According to r²SCAN+rVV10, titanium(IV) fluoride (TiF4) [C2/c, no. 15] has a bulk modulus B of 20 GPa.